DFT results

HfGeO4 in I4_1/a / the Bethe-Salpeter equation (on r²SCAN's bands) / BSE binding energy of the lowest singlet exciton 0.631 eV / energy of the first bright exciton relative to the lowest singlet exciton 0.000 meV / total oscillator strength per unit volume of the lowest-energy bright exciton 1.47 per nm³ / oscillator strength of the first bright exciton along its strongest polarization direction 2.2 per nm³ / E(S1) − E(T1) 86.3 meV